DFT results

tetragonal zircon BiVO4, (001) plane strained biaxially by +1.5%; vdW-DF-cx; energy relative to the unstrained cell: 3.576 meV/atom; mean in-plane stress, positive in tension: 2.521 GPa
SrPbS2O8 (P-3m1); DFT-PBEsol (remark: doubtful); electron effective mass: 1.70 m_e
MgZn3F8 (Immm); SevenNet-l3i5+D3(BJ) (machine-learned potential); lowest optical phonon at the zone centre (negative if imaginary): 54.56 cm⁻¹
BaCaIr2Ge6 (Amm2); hybrid DFT (HSE06); volume: 20.3 Å³/atom
MgScNO (P4/mmm); HISS; calculated band gap: 2.65 eV
Na3AlP2 (Ibam); HLE17; calculated band gap: 2.18 eV
Mg4CdZnO6 (P-3m1); DFT-PBEsol; static dielectric constant: 14.1
B2NP (Pmc21), -2.4% biaxial strain in the (100) plane; DFT (r2SCAN); longest distance from B to its first shell of neighbours: 1.676 Å; strain normal to the (100) plane: 0.686 %
MgCdGe2P3As (P1); r2SCAN+D3(BJ)-ATM; mean electronic relative permittivity: 9.995; long-wavelength refractive index (mean over directions): 3.161
Ca4Cl5F3 (Pm); PET-MAD-S 1.6 (machine-learned potential); elastic Debye temperature: 268.3 K
Ga4AlN4As (I-4m2); DFT (r2SCAN); lattice constant a: 3.336 Å; lattice constant c: 23.36 Å; density: 5.581 g/cm³; mean distance to the nearest neighbour: 2.004 Å; shortest distance from Ga to its first shell of neighbours: 1.984 Å; longest distance from Ga to its first shell of neighbours: 1.987 Å
AlBN2 (P-4m2), at 2.5 gigapascals; DFT-PBEsol; volume: 8.0 Å³/atom
Ba4FeCuO6 (C2/m); DFT (r2SCAN); volume: 17.5 Å³/atom
Ga3Al2N4P (R3m); DFT (r2SCAN); lattice constant a: 3.259 Å; lattice constant c: 40.74 Å; density: 4.654 g/cm³; mean distance to the nearest neighbour: 1.957 Å
InAl2P2Sb (Imm2); rSCAN (remark: doubtful: it includes the strain energy of another functional's geometry); formation energy: -0.47 eV/atom
Pd2Ag2Al (I4/mmm); DFT (r2SCAN); volume: 15.5 Å³/atom
TiAl2 (P2/m); hybrid DFT (HSE06); calculated band gap: 0.00 eV
BaCuPF (P4/nmm); WC; calculated band gap: 0.00 eV
InTeS (Cmcm), at 4.5 gigapascals; HISS; lowest optical phonon at the zone centre (negative if imaginary): -40.64 cm⁻¹
Ni3PtSi8 (Pm-3m); hybrid DFT (HSE06); formation energy: -0.37 eV/atom
BeGaAlSe4 (I-4), (001) plane strained biaxially by -0.8%; hybrid DFT (HSE06) (remark: without LO-TO splitting); highest zone-center phonon: 491 cm-1
Ta5Pd2 (I4/mmm); PBEsol+DMFT; largest lasting moment of a d shell in the paramagnet: 0.019 μB; largest instantaneous moment of a d shell: 0.804 μB; mass enhancement of the quasiparticles: 1.004
Lu3AlN (Pm-3m); PET-OMAD-S (machine-learned potential) (remark: without LO-TO splitting); highest zone-center phonon: 423 cm-1
TaIrCoAl (R3m); DFT-PBEsol; volume: 14.1 Å³/atom
L12 TiPd3, (111) plane strained biaxially by +0.75%; hybrid DFT (HSE06); calculated band gap: 0.00 eV
Ta2WSiC4 (P3m1), +0.8% biaxial strain in the (0001) plane; r2SCAN+SOC; calculated band gap: 0.00 eV
FrCsAgAlCl6 (F-43m); PBEsol+SOC; lowest optical phonon at the zone centre (negative if imaginary): 48.35 cm⁻¹
HfZrTa2Ge2 (I4mm); DFT-PBEsol; density of states within about 0.2 eV of the Fermi level: 0.459 states/eV per atom; shear modulus (Hill average): 68.84 GPa; Young's modulus (Hill average): 181.2 GPa; elastic constant C11: 212.7 GPa; elastic constant C12: 181.9 GPa; elastic constant C13: 91.00 GPa
Hf2Pd3PtAu2 (C222); vdW-DF2; density of states within about 0.4 eV of the Fermi level: 0.360 states/eV per atom; energy of mixing from HfPd2Au and HfPt2Au in the I4/mmm structure: -8.792 meV/atom
InS (C2/m); rVV10; highest zone-centre vibration of the computed cell: 285.7 cm⁻¹
MgCdTe2 (P-4m2), -1.2% biaxial strain in the (001) plane; LAK; volume: 35.8 Å³/atom
LaAg2Ga2 (I4/mmm); SOGGA; volume: 20.1 Å³/atom